formula, system, theory, remark, proportion of carriers residing in layer 1 from the bottom for a total sheet hole density of 3×10¹³ cm⁻², proportion of carriers residing in layer 2 from the bottom for a total sheet hole density of 3×10¹³ cm⁻², proportion of carriers residing in layer 3 from the bottom for a total sheet hole density of 3×10¹³ cm⁻², proportion of carriers residing in layer 1 from the bottom for a total sheet hole density of 1×10¹³ cm⁻², proportion of carriers residing in layer 2 from the bottom for a total sheet hole density of 1×10¹³ cm⁻², proportion of carriers residing in layer 3 from the bottom for a total sheet hole density of 1×10¹³ cm⁻²
3-layer stack of InSe in AbbA BccB AbbA stacking, "sites lettered from the bottom, anions in capitals, doped by two symmetric gates, carriers at 300 K, atoms held fixed", r2SCAN+rVV10, not checked against measurements, 0.29, 0.43, 0.29, 0.27, 0.47, 0.27